1. InSrAs in No. 62: r²SCAN+rVV10, with independent particles film k at 193 nm 1.77, n$_{film}$(193 nm) 1.07
2. IrUGe in No. 62: r²SCAN, with independent particles film k at 193 nm 2.15, n$_{film}$(193 nm) 1.89, film thickness required to reach an optical density of 3 at 193 nm 49 nm
3. hexagonal Ho₄PbC₃ in P6₃/mmc: r²SCAN, with independent particles film k at 193 nm 1.19, n$_{film}$(193 nm) 1.62
4. V$_4$Ni$_2$O$_9$ in No. 9: r²SCAN+U with the gap of HSE06, with independent particles film k at 193 nm 1.04, n$_{film}$(193 nm) 2.31
5. ScTiO in P4/nmm: r²SCAN, with independent particles film k at 193 nm 1.25, n$_{film}$(193 nm) 1.38
6. RhNi$_5$Fe$_6$ in No. 65: r²SCAN, with independent particles film k at 193 nm 1.72, n$_{film}$(193 nm) 1.09, film thickness required to reach an optical density of 3 at 193 nm 65 nm
7. DyMnO3 in Pnma: r²SCAN+U with the gap of HSE06, with independent particles film k at 193 nm 0.58, n$_{film}$(193 nm) 2.48
8. cubic Tm₃PbC in Pm-3m: r²SCAN, with independent particles film k at 193 nm 1.83, n$_{film}$(193 nm) 0.89